Computed values

Task: estimate the transition-state theory on HSE06-D3(BJ)//r²SCAN+rVV10 result for the reaction N-H* + RuO4 → N-RuO3(OH)* on NH2-terminated α-cristobalite SiO2(101) (4.9 NH2/nm²) (cell footprint 1.63 nm², gas pressure set to 10 Pa) (remark: r2SCAN+rVV10 missed its lab check on sticking probabilities; its electronic state is in doubt; the product can fall back, so it assumes a further step that takes 1 s; the slab has a lower form; the surface is metastable, as it has a lower form).
Answer: base-10 logarithm of the per-site net rate in s⁻¹ at 150 °C, assuming no competing reactions -18.1, base-10 logarithm of the per-site net rate in s⁻¹ at 250 °C, assuming no competing reactions -17.1, base-10 logarithm of the per-site net rate in s⁻¹ at 350 °C, assuming no competing reactions -16.4 and base-10 logarithm of the per-site net rate in s⁻¹ at 450 °C, assuming no competing reactions -15.9

Task: estimate the transition-state theory on HSE06-D3(BJ)//r²SCAN+rVV10 result for the reaction [C4H12NSi]* + Hf(NMe2)4 → NMe2* + [C4H12NSi]Hf(NMe2)3* (Hf(NMe2)4 = tetrakis(dimethylamido)hafnium) at a full inhibitor layer of (dimethylamino)trimethylsilane (bound by SiMe3(NMe2) → SiC4H12N* + CH3*; 0.9 per nm²) on unpassivated a-Al2O3 slab without adsorbates (cell footprint 1.11 nm², gas pressure set to 10 Pa) (remark: not checked against measurements; a higher saddle may lie on the way; an unconfirmed saddle; one patch of a glass that a learned potential made; the product can fall back, so it assumes a further step that takes 1 s; with estimated vibrations).
Answer: base-10 logarithm of the per-site net rate in s⁻¹ at 150 °C, assuming no competing reactions -6.6, base-10 logarithm of the per-site net rate in s⁻¹ at 250 °C, assuming no competing reactions -8.6 and base-10 logarithm of the per-site net rate in s⁻¹ at 350 °C, assuming no competing reactions -10.1

Task: estimate the transition-state theory on optB88-vdW//r²SCAN+rVV10 result for the reaction SiH3(NiPr2) → SiH2(NiPr2)* + H* (SiH3(NiPr2) = (diisopropylamino)silane) at a full inhibitor layer of (dimethylamino)trimethylsilane (bound by SiMe3(NMe2) → SiC5H14N* + ½ H2; 2.0 per nm²) on bare tungsten(110) (cell footprint 1.48 nm², gas pressure set to 10 Pa) (remark: not checked against measurements; an unconfirmed saddle; other bonds change too; the inhibitors move aside, over an unknown barrier; with estimated vibrations).
Answer: base-10 logarithm of the per-site net rate in s⁻¹ at 150 °C, assuming no competing reactions 4.3, base-10 logarithm of the per-site net rate in s⁻¹ at 250 °C, assuming no competing reactions 4.3 and base-10 logarithm of the per-site net rate in s⁻¹ at 350 °C, assuming no competing reactions 4.3

Task: estimate the transition-state theory on rev-vdW-DF2//r²SCAN+rVV10 result for the reaction N-H* + MoCl5 → N-MoCl4* + HCl at a full inhibitor layer of benzenethiol (bound by PhSH + NH2* → C6H5S* + NH3; 3.4 per nm²) on amorphous Si3N4 with 4.3 NH2 and 4.3 NH per nm² (1.16 nm² cell, gas at 10 Pa) (remark: not checked against measurements; its edge-sharing tetrahedra may be unusually reactive; one patch of a glass that a learned potential made; the slab has a lower form; with estimated vibrations).
Answer: base-10 logarithm of the per-site net rate in s⁻¹ at 250 °C, assuming no competing reactions -22.1, base-10 logarithm of the per-site net rate in s⁻¹ at 400 °C, assuming no competing reactions -17.6 and base-10 logarithm of the per-site net rate in s⁻¹ at 550 °C, assuming no competing reactions -14.8

Q: What does transition-state theory on optB88-vdW//r²SCAN+rVV10 give for the reaction Ru(dmbd)(CO)3 → Ru(dmbd)(CO)2* + CO* (Ru(dmbd)(CO)3 = tricarbonyl(2,3-dimethylbutadiene)ruthenium) at a full inhibitor layer of 3-hexyne (bound by hexyne → C6H9* + ½ H2; 3.2 per nm²) on bare ruthenium(0001) (cell footprint 1.57 nm², gas pressure set to 10 Pa) (remark: not checked against measurements; with estimated vibrations)?
A: The base-10 logarithm of the per-site net rate in s⁻¹ at 150 °C, assuming no competing reactions is -18.4, the base-10 logarithm of the per-site net rate in s⁻¹ at 250 °C, assuming no competing reactions is -15.4 and the base-10 logarithm of the per-site net rate in s⁻¹ at 350 °C, assuming no competing reactions is -13.4.

Task: estimate the transition-state theory on optB88-vdW//r²SCAN+rVV10 result for the reaction O-H* + Hf(MeCp)2Me2 → O-Hf(MeCp)2Me* + CH4 (Hf(MeCp)2Me2 = dimethylbis(methylcyclopentadienyl)hafnium) at a full inhibitor layer of aniline (bound by aniline + OH* → C6H6N* + H2O; 4.2 per nm²) on amorphous HfO2 with 6.7×10¹⁴ OH/cm² (cell footprint 1.19 nm², gas pressure set to 10 Pa) (remark: not checked against measurements; crowded by its periodic images; from a constrained structure, not a true saddle; one patch of a glass that a learned potential made; the final products' energy is unknown; with estimated vibrations).
Answer: base-10 logarithm of the per-site net rate in s⁻¹ at 150 °C, assuming no competing reactions -53.4, base-10 logarithm of the per-site net rate in s⁻¹ at 250 °C, assuming no competing reactions -43.8 and base-10 logarithm of the per-site net rate in s⁻¹ at 350 °C, assuming no competing reactions -37.3

Task: estimate the transition-state theory on rev-vdW-DF2//r²SCAN+rVV10 result for the reaction Ru(dmbd)(CO)3 → Ru(dmbd)(CO)2* + CO* (Ru(dmbd)(CO)3 = tricarbonyl(2,3-dimethylbutadiene)ruthenium) at a full inhibitor layer of acetic acid (bound by AcOH → C2H3O2* + ½ H2; 5.6 per nm²) on clean TiN (100) facet (cell footprint 1.78 nm², gas pressure set to 10 Pa) (remark: not checked against measurements; from a constrained structure, not a true saddle; its electronic state is in doubt; the final products' energy is unknown; with estimated vibrations).
Answer: base-10 logarithm of the per-site net rate in s⁻¹ at 150 °C, assuming no competing reactions -41.5, base-10 logarithm of the per-site net rate in s⁻¹ at 250 °C, assuming no competing reactions -34.1 and base-10 logarithm of the per-site net rate in s⁻¹ at 350 °C, assuming no competing reactions -29.1